crystal, symmetry, case, method, ionization energy [eV]
Na5Al3F14, P4/mnc, "(101) surface, ending in F over F and F, from the bulk band edges", r²SCAN, 9.40
SbAsSe3, P21/m, "(113) surface, ending in Se over SbAsSe, Se and Se, from the bulk band edges", HSE06, 5.34
barium aluminum nitride Ba₃Al₂N₄, Pnna, "(011)-oriented surface, top layer a half-occupied layer of N, then a half-occupied layer of Al, a half-occupied layer of N and Ba, from the bulk band edges", r²SCAN, 2.31
Mg(OH)F(100) slab, Pnma, "top layer F, then Mg, from the bulk band edges", HSE06, 8.39
FeIn(AsO4)2, I-4m2, "(101) surface, ending in In over 2 O, from the bulk band edges", HSE06, 9.80
K2Na2IrO4, P21/c, "(010) surface, ending in 2 O over 2 Na, from the bulk band edges", HSE06, 4.56
ordered W₀.₅Mo₀.₅F₃(011̄2) slab, R3̄, "top layer 2 F, then 2 F and WMo, from the bulk band edges", r2SCAN+U, 8.28
Sn₂GeF₈(001) slab, C2/m, "top layer Sn, then F, from the bulk band edges", r2SCAN+rVV10, 6.66
Tl2PbGeS4, P21/c, "(010) surface, ending in Tl over S, 2 S (out of GeS2), Ge (out of GeS2), TlPb, S, S, TlPb, Tl, S, GeS2 and GeS2, from the bulk band edges", r2SCAN+rVV10, 5.73
rubidium palladium carbide Rb₂PdC₂, P3̄m1, "(213̄0)-oriented surface, top layer Rb, then PdC₂, from the bulk band edges", r²SCAN, 2.98
BaAgSeF(101) slab, P4/nmm, "top layer Ba, then AgF, from the bulk band edges", HSE06, 3.39
AgBiS2, R-3m, "(0001) surface, ending in half a plane of Ag over S, from the bulk band edges", HSE06, 4.79
anorpiment (As₂S₃), P1̄, "(010)-oriented surface, top layer S, then S and As, from the bulk band edges", HSE06, 6.42
Ca₄AsNSe(100) slab, I4mm, "top layer Ca₄AsNSe, then Ca₄AsNSe, from the bulk band edges", HSE06, 3.73
CsCuBr3, C2221, "(011) surface, ending in half a plane of Br over CuBr, from the bulk band edges", r2SCAN+rVV10, 6.31
potassium chromium sulfide KCr₅S₈, C2/m, "(911̄)-oriented surface, top layer KCr₅S₈, then KCr₅S₈, from the bulk band edges", HSE06, 5.58